| Compound | Symmetry | Case | Method | net magnetic moment μ [μ_B/atom] |
|---|---|---|---|---|
| LiCa2RuO6 | I4/m | - | DFT (r2SCAN) | 0.10 |
| La4Ga3FeO12 | P-1 | - | r2SCAN+rVV10 | 0.25 |
| CuSiF6 | P-31c | - | DFT (r2SCAN) | 0.12 |
| CuCoF4 | Immm | - | DFT (PBEsol) | 0.13 |
| B2 FeAl | - | - | DFT (r2SCAN) | 0.37 |
| KCdCrBr6 | P312 | +1% biaxial strain in the (0001) plane, other dimensions held | DFT-LDA | 0.33 |
| Nb4W2CoNi | R-3m | - | r2SCAN+rVV10 | 0.33 |
| Ni2FeAl | Fm-3m | - | AM05 | 0.81 |
| Ti2FeGa | F-43m | on the lattice of Mn2FeGa | PBEsol+SOC | 0.00 |
| YMn2GeSi | I4mm | - | rMS-RPBEl | 0.81 |
| TbPtC2 | Amm2 | -2% uniaxial strain along [100] | DFT (PBEsol) | 1.44 |
| Pu4BiSb3 | Pm-3m | - | DFT (PBEsol) | 2.52 |
| CdMoF6 | R-3 | -1.6% biaxial strain in the (0001) plane | DFT (PBEsol) | 0.25 |
| Pd6CoAl2 | Fmmm | -2% biaxial strain in the (001) plane | DFT (PBEsol) | 0.23 |
| CrTi2NbN4 | Cm | spins up-up-down | DFT (PBEsol) | 0.09 |
| Co4CuNiAl2 | Cmmm | - | DFT (PBEsol) | 0.59 |